DFT results

r2SCAN+rVV10 gives ZnInCl3 (zinc indium chloride) (space group P1) a band centre from the valence band top (filled shells, Cl 3p) of -2.63 eV.
r2SCAN+rVV10 gives Ca6Pb2NCl (space group Fm-3m) a nearest neighbours (Ca–N) of 2.35 Å, a nearest neighbours (Ca–Cl) of 2.72 Å and a nearest neighbours (Ca–Pb) of 3.59 Å.
r2SCAN+rVV10 predicts that HgZnS2 (mercury zinc sulfide) (space group Pnma) has a hole mass (along b) of 0.34 m_e, a hole mass (along a) of 1.3 m_e and a hole mass (along c) of 2.6 m_e.
r2SCAN gives KYTi2O6 (potassium yttrium titanium oxide) (space group C2/c) an electrons per atom (filled shells, O 2p) of 4.9 and a band centre from the valence band top (filled shells, O 2p) of -1.59 eV.
r2SCAN+U gives CaMg14CrO16 (calcium magnesium chromium oxide) (space group Pmmm) an effective density of valence states at 300 K of 3e+20 per cm³ and a distance to the next valence band of its spin of 1.54 eV.
r2SCAN predicts that intermetallic Mg3Ga12Al (space group P4/mmm) has an elastic constant (C11) of 80.7 GPa, an elastic constant (C12) of 51.3 GPa, an elastic constant (C13) of 48.0 GPa, an elastic constant (C33) of 87.0 GPa, an elastic constant (C44) of 14.8 GPa and an elastic constant (C66) of 13.9 GPa.
r2SCAN predicts that Mg2MnRh5B2 (magnesium manganese rhodium boride) (space group P4/mbm) has a states at the Fermi level of 0.35 per eV per atom.
r2SCAN predicts that intermetallic TaNb5Ru2 (space group I4/mmm) has a reflectance (450 nm) of 63 %, a reflectance (550 nm) of 71 %, a reflectance (633 nm) of 70 % and a reflectance (650 nm) of 69 %.